First-principles data

Mn16SnGe [C2/m] by LDA -> electronic density of states near the Fermi level (within about 0.4 eV) 1.226 states/eV per atom
Ta$_{8}$Nb$_{2}$Pd [C2/m], uniaxial [010] strain of +1.6% by EV93 -> electronic density of states near the Fermi level (within about 0.4 eV) 0.977 states/eV per atom
TiIr [Pmma] by r2SCAN -> electronic density of states near the Fermi level (within about 0.4 eV) 0.762 states/eV per atom
Mn$_{2}$RuGa [P4/mmm], P = 2 GPa by PBEsol -> electronic density of states near the Fermi level (within about 0.4 eV) 0.728 states/eV per atom, highest spin magnetic moment among all atomic sites 2.805 μB